First-principles data

Q: What does r²SCAN give for In3Pt2MgSr2 (space group Cm)?
A: The atomic volume is 24.5 Å³ per atom.

Q: What does r²SCAN give for Zn3CuLa4 (space group P4/mmm)?
A: The atomic volume is 25.9 Å³ per atom.

Q: What does r²SCAN give for Ni6Zr5Sc (space group Immm)?
A: The atomic volume is 16.2 Å³ per atom.

Task: estimate the r²SCAN result for AgCdAlF6 (space group P-31c).
Answer: atomic volume 13.8 Å³ per atom

Task: estimate the r²SCAN result for Pb3Ba5 (space group I4/mcm).
Answer: atomic volume 45.4 Å³ per atom

Task: estimate the r²SCAN result for IrSr5Ba4 (space group I4/mmm).
Answer: atomic volume 54.4 Å³ per atom

Task: estimate the r²SCAN+rVV10 result for RhPt2Te6 (space group P-31m).
Answer: atomic volume 24.6 Å³ per atom

Task: estimate the r²SCAN result for NiV (space group Pmma).
Answer: atomic volume 11.8 Å³ per atom